Computed values

At the HSE06 level, the tantalum boride Ta5B6 (space group Cmmm, orthorhombic) (r2SCAN cell and atomic positions, with b > c > a) shows a ballistic conductance per unit area across the (111) plane of 0.567 ×10¹⁵ S/m². According to r2SCAN with spin–orbit coupling, the Mg-Au compound Mg3Au (space group P63/mmc, hexagonal) (structure optimized with r2SCAN) has a ballistic conductance per unit area across the (0001) plane of 0.377 ×10¹⁵ S/m², a ballistic conductance per unit area across the (10-10) plane of 0.512 ×10¹⁵ S/m², a ballistic conductance per unit area across the (11-20) plane of 0.506 ×10¹⁵ S/m² and a ballistic conductance per unit area across the (10-11) plane of 0.497 ×10¹⁵ S/m². According to r2SCAN, Ni3Sn-type Mg0.75Cd0.25 (structure optimized with r2SCAN) has a ballistic conductance per unit area across the (0001) plane of 0.480 ×10¹⁵ S/m², a ballistic conductance per unit area across the (10-10) plane of 0.523 ×10¹⁵ S/m², a ballistic conductance per unit area across the (11-20) plane of 0.540 ×10¹⁵ S/m² and a ballistic conductance per unit area across the (10-11) plane of 0.528 ×10¹⁵ S/m². According to PBEsol, the Sr-Pd-Ga compound SrPdGa3 (space group Cmcm, orthorhombic) (after r2SCAN structural relaxation, unit cell with c < a < b) has a ballistic conductance per unit area across the (111) plane of 0.386 ×10¹⁵ S/m². At the r2SCAN with spin–orbit coupling level, low-temperature Ni3Sn2 (r2SCAN-optimized geometry with lattice parameters b < a < c) shows a ballistic conductance per unit area across the (111) plane of 0.503 ×10¹⁵ S/m². At the LAK level, YRe2 (space group P63/mmc) (r2SCAN structure) shows a ballistic conductance per unit area across the (0001) plane of 0.586 ×10¹⁵ S/m², a ballistic conductance per unit area across the (10-10) plane of 0.455 ×10¹⁵ S/m², a ballistic conductance per unit area across the (11-20) plane of 0.470 ×10¹⁵ S/m² and a ballistic conductance per unit area across the (10-11) plane of 0.528 ×10¹⁵ S/m². At the r2SCAN with spin–orbit coupling level, CrB-type ZrSi (remark: not checked against measurements) shows a ballistic conductance per unit area across the (111) plane of 0.308 ×10¹⁵ S/m² and an average Sharvin conductance per unit area over all plane orientations of 0.317 ×10¹⁵ S/m². According to r2SCAN with spin–orbit coupling, MoPt2-type WPt2 (r²SCAN geometry, a < b < c setting) has a ballistic conductance per unit area across the (111) plane of 0.992 ×10¹⁵ S/m².